{"compound": "orthorhombic Rb2Pt(CN)4", "space_group": "Imma", "method": "r2SCAN shifted to the HSE06 gap", "direct-transition absorption onset at α = 1 × 10⁴ cm⁻¹ [eV]": 3.49, "computed absorption edge offset above E_g [eV]": 0.01, "direct-transition absorption onset at α = 10 × 10⁴ cm⁻¹ [eV]": 3.62, "coefficient of direct absorption for 589 nm light [per μm]": 0.00, "ideal solar cell efficiency for a 0.5 μm thick absorber with direct absorption only [%]": 1.3}
{"compound": "orthorhombic Ba-Rh-In compound Ba3Rh2In3", "space_group": "Cmcm", "method": "r2SCAN", "absorptive part of the interband relative permittivity at 0.5 eV": 64, "absorptive part of the interband relative permittivity at 0.75 eV": 45, "absorptive part of the interband relative permittivity at 1 eV": 30, "absorptive part of the interband relative permittivity at 1.25 eV": 22, "absorptive part of the interband relative permittivity at 1.5 eV": 17, "absorptive part of the interband relative permittivity at 2 eV": 15}